Calculated properties

RPBE ΔSCF on r²SCAN+rVV10 geometries predicts that a surface Co atom (bonded to 7 Si, and to Al of the adsorbate; 0.6 Å below the adsorbate-free surface's top heavy atom) beside reacted AlMe2(OiPr) (split into C4H10AlO (on Co and Si) and CH3 (on Si)) on Si-terminated bare CoSi2(111) surface (outermost trilayer Si-Co-Si) (adsorbed at an areal density of 0.91/nm²) (remark: its lab check passed, but had no case like this; other products may be lower) has a core-level Co 2p3/2 binding-energy shift (relative to the substrate's own line) of -0.02 eV.

PBEsol ΔSCF on r²SCAN+rVV10 geometries gives a surface Co atom (bonded to 9 Co, and to Cl of the adsorbate; level with the adsorbate-free surface's top heavy atom; one of 6 alike) beside reacted Si(nPr)Cl3 (split into C3H7ClSi (on Co) and 2 × Cl (on Co)) on pristine cobalt (0001) substrate (adsorbed at an areal density of 1.19/nm²) (remark: its lab check passed, but had no case like this; other products may be lower; about the mean of a spin-split line) a core-level Co 2p3/2 binding-energy shift (relative to the substrate's own line) of -0.22 eV.